Simulation summary

| Formula | Space group | Functional | Fermi-level density of states [per eV per atom] |
|---|---|---|---|
| monoclinic La2CoGe | P21/m, No. 11 | r2SCAN | 0.67 |
| rhombohedral Ti2PdC | R-3m, No. 166 | r2SCAN | 0.67 |
| orthorhombic LuPtAl | Pnma, No. 62 | r2SCAN | 0.39 |
| tetragonal Au5SnGe | P4/mmm, No. 123 | r2SCAN | 0.33 |
| orthorhombic CaPt2Au10 | Fmmm, No. 69 | r2SCAN | 0.26 |
| orthorhombic Sc3Ni2Ga7 | Cmmm, No. 65 | r2SCAN | 0.45 |
| La3CuAu2In3 | P-62m | r2SCAN | 0.48 |
| tetragonal LaPtSi3 | I4mm, No. 107 | r2SCAN | 0.25 |
| cubic Sc4RuAl | F-43m, No. 216 | r2SCAN | 0.89 |
| rhombohedral SrAgAuIn | R3m, No. 160 | r2SCAN | 0.44 |
| MgAlB4 | Pbam | r2SCAN | 0.081 |
| monoclinic Sr3IrGa3 | C2/m, No. 12 | r2SCAN | 0.78 |